Calculated properties

We ran PET-OMat-S (machine-learned potential) on monoclinic CaCd2S3 (C2/m) and found that its Voigt–Reuss–Hill shear modulus is 29.44 GPa, its Young's modulus E in the Hill approximation is 76.46 GPa, its polycrystalline Poisson's ratio ν (Hill average) is 0.298, its longitudinal wave velocity of the polycrystalline aggregate is 4.717 km/s, its speed of sound (shear waves, polycrystal) is 2.529 km/s and its θ_D from the mean sound velocity is 301.4 K. We ran r²SCAN+D3(BJ) on ZrW2S8 (P-3m1) (remark: doubtful) and found that its electron effective mass m* is 0.81 m0. We ran LAK on orthorhombic MgP2 (Cmce) and found that its electron effective mass m* is 0.22 m0. We ran GGA-PBEsol on LiZnAs (P63mc) and found that its θ_D from the mean sound velocity is 357.5 K.